Simulation summary

RPBE predicts that As at the coincidence interface of Cu(111) with Ru(0001) (one solute atom per 0.72 nm², matched at 13:12 surface cells, rotated by 16.1°, Ru strained by -2.7% and -2.7%) (remark: the same calculation in r2SCAN missed its lab check; an idealized interface, with no sites tried inside the Ru; the conductor would break within itself first) has an effect of solute on work of separation, per solute atom, Rice-Wang (positive = cohesion-enhancing, negative = embrittling), Cu-side fracture surface carrying the solute of -0.56 eV.
DFT (PBEsol) gives Ta at the Ir(111)/3C-SiC(111) coincidence interface with Si-terminated SiC (one impurity atom per 0.77 nm², near-coincidence match of 4:3 surface cells, in-plane rotation 30°, misfit accommodated by straining SiC 1.9% and 1.9%) (remark: the same calculation in r2SCAN missed its lab check; an idealized interface, with no sites tried inside the SiC; the conductor would break within itself first; includes a transfer of charge that parted faces wouldn't have) a free-surface minus interface segregation energy per solute atom (Rice-Wang, negative = embrittling), with the solute on the SiC fracture surface of 3.88 eV.
DFT (PBEsol) gives Mn replacing Si at the coincidence-lattice interface between Ru(0001) and Si-terminated CoSi2(111) (one solute atom per 0.86 nm², with Ru strained 2% and 2% to fit a 7:13 surface-cell match at 5.2° rotation) (remark: the same calculation in r2SCAN missed its lab check; an idealized interface, with no sites tried inside the Ru; the conductor would break within itself first) an effect of solute on work of separation, per solute atom, Rice-Wang (positive = cohesion-enhancing, negative = embrittling), Ru-side fracture surface carrying the solute of 2.04 eV.
DFT (r2SCAN) predicts that Mo at the coincidence boundary between Cu (111) and hexagonal wurtzite AlN (000-1) terminated by N (one impurity atom per 0.72 nm², near-coincidence match of 13:9 surface cells, in-plane rotation 13.9°, misfit accommodated by straining AlN -2.2% and -2.2%) (remark: this method missed its lab check; an idealized interface, with no sites tried inside the AlN; the cell's two interfaces act on each other across the thin layer; the fracture surfaces are metastable; the conductor would break within itself first) has an effect of solute on work of separation, per solute atom, Rice-Wang (positive = cohesion-enhancing, negative = embrittling), Cu-side fracture surface carrying the solute of 0.55 eV and a work of separation with solute minus that without, per area (solute on the Cu side of the fracture) of 0.12 J m⁻².
RPBE predicts that Bi at the coincidence interface of Mo(110) with bcc Ta(110) (one solute atom per 0.63 nm², matched at 9:8 surface cells, rotated by 19.5°, Ta strained by 1.1% and 1.1%) (remark: the same calculation in r2SCAN missed its lab check; an idealized interface, with no sites tried inside the Ta; an atom of the conductor has entered the other material) has an effect of solute on work of separation, per solute atom, Rice-Wang (positive = cohesion-enhancing, negative = embrittling), Mo-side fracture surface carrying the solute of -4.81 eV.
DFT (PBEsol) predicts that Mn substitution for Si at the Σ11 (113)[1-10] symmetric tilt GB in fluorite NiSi2 (one impurity atom per 0.72 nm²) (remark: not checked against measurements; the cut leaves faces that lie above the crystal's plain ones) has a free-surface minus interface segregation energy per solute atom (Rice-Wang, negative = embrittling), with the solute at its as-cleaved surface site of 1.64 eV.
RPBE predicts that tungsten at the coincidence-lattice interface between the (111) face of Cu and the (0001) face of Ti (one solute atom per 0.66 nm², with Ti strained -0.6% and -0.6% to fit a 4:3 surface-cell match at 30° rotation) (remark: the same calculation in r2SCAN missed its lab check; an idealized interface, with no sites tried inside the Ti; the conductor would break within itself first) has an effect of solute on work of separation, per solute atom, Rice-Wang (positive = cohesion-enhancing, negative = embrittling), Ti-side fracture surface carrying the solute of 1.09 eV.
DFT (r2SCAN) predicts that the Al3Sc(111)/O-terminated α-quartz SiO2(0001) coincidence interface with W substituted on Al sites (one impurity atom per 0.87 nm², near-coincidence match of 3:4 surface cells, in-plane rotation 30°, misfit accommodated by straining SiO2 1.7% and 1.7%) (remark: this method missed its lab check; an idealized interface, with no sites tried inside the SiO2; the partner has distorted; a lower structure may exist; the conductor would break within itself first; the fracture surfaces are metastable; the bare oxygen-rich face may have a lower form) has a free-surface minus interface segregation energy per solute atom (Rice-Wang, negative = embrittling), with the solute on the Al3Sc fracture surface of 0.24 eV and a change in work of separation per unit area, solute on the Al3Sc fracture surface of 0.04 J m⁻².